Simulation summary

When AlMe2(OiPr) adsorbed on bare TiN(111), ending in Ti (coverage 1.08 per nm², intact) is calculated with r²SCAN+rVV10 (remark: the program warned about an electronic state; the slab's magnetism is unchecked; the slab's magnetism is probably much exaggerated; at best metastable, as a reacted form is lower in r2SCAN+rVV10), the Bader charge on the adsorbate (net, positive for electron loss) is -1.99 e, the work function change upon adsorption is -0.35 eV and the unsigned net spin moment of the adsorbate by Hirshfeld population analysis is 0.14 μB.